When Nb3VAu4 [I4/mmm] is calculated with DFT (PBEsol), the energy of mixing from NbAu and VAu in the P4/mmm structure is 14.45 meV/atom, the Poisson's ratio (Hill average) is 0.345, the longitudinal speed of sound in a polycrystal is 4.466 km/s, the transverse speed of sound in a polycrystal is 2.171 km/s and the elastic Debye temperature is 285.4 K.